DFT results

Within r2SCAN+rVV10, an orthorhombic (Pca2_1) Hf$_{0.5}$Zr$_{0.5}$O$_{2}$(111) ferroelectric capacitor with Ru(0001) electrodes at zero bias (6 cation planes thick, ordered alloy, hcp Ru strained to fit the film, abrupt single-domain model, polarization counted from cubic fluorite, with Zr in place of all the outermost cations at its top interface, polarized toward the top interface) (remark: not checked against measurements) is found to have a zero-field out-of-plane polarisation of the structure at the film centre, referenced to the cubic fluorite phase of 35.4 μC cm⁻², a D-field in the middle of the film of 36.3 μC cm⁻², a through-thickness strain in the middle of the film relative to bulk strained to the same in-plane lattice of 0.0 % and a mean out-of-plane polar shift between the cation and anion sublattices in the bulk of 0.17 Å.